Computed values

Calculations on AgHSe in Aem2, no. 39 with LDA yield a min. optical phonon freq. at Γ (imag. as negative) of 33.21 cm-1.

With PET-MAD-S 1.6 (machine-learned potential), we obtain for LaRh₂Zn₃ in P6/mmm, no. 191 (+2% uniaxial strain along [1-100], other dimensions held) a min. optical phonon freq. at Γ (imag. as negative) of 80.83 cm-1.